Formula & Space group & System & Functional & Remark & Isotropic ¹¹⁹Sn hyperfine coupling constant A$_{iso}$ [MHz] & Anisotropic ¹¹⁹Sn hyperfine coupling constant b (A∥ = a + 2b) [MHz] \\
\hline
rutile SnO2 & P42/mnm & Cr on Sn's site, charge -1, spin 3/2, about D2h symmetry, nucleus: Sn with 6 O at 2.03 to 2.09 Å, 3.68 Å from the atom with the most spin, mean of 4 alike & r2SCAN on HSE06 geometries & the isotropic part lacks core polarization & -32.5 & -0.93 \\